Simulation summary

an unsupported 6-cation-layer (100) slab cleaved from ferroelectric o-Hf0.5Zr0.5O2 (Pca21) (polar axis c, Hf and Zr in alternate planes, 1×2 cell, bare, doped with 1 Ti for Hf per 51 Å² cell, dopants in the outermost cation layer at the face with the lower vacuum level before doping) was studied in r²SCAN on r²SCAN+rVV10 geometries (remark: the same calculation in r2SCAN+rVV10 missed its lab check; the doped film is only metastable with the dopants in the middle), where its segregation energy, E(Ti at this site) − E(Ti at film center) equals -0.622 eV per Ti.
Within r²SCAN on r²SCAN+rVV10 geometries, an m-HfO2 (-111) slab in vacuum (P21/c, 6 cation layers) (bare, doped with 1 Ti for Hf per 44 Å² cell, dopants in the second cation layer) (remark: the same calculation in r2SCAN+rVV10 missed its lab check) is found to have a segregation energy, E(Ti at this site) − E(Ti at film center) of 0.025 eV per Ti.
a free-standing (100) film of 6 cation layers cut from polar orthorhombic (Pca21) ZrO2 (polar axis c, 1×2 cell, bare, doped with 1 Ti for Zr per 51 Å² cell, dopants in the second cation layer) was studied in r²SCAN on r²SCAN+rVV10 geometries (remark: the same calculation in r2SCAN+rVV10 missed its lab check; the doped film is only metastable; includes the doped film's leaving its phase with the dopants in the middle), where its segregation energy, E(Ti at this site) − E(Ti at film center) equals 0.326 eV per Ti.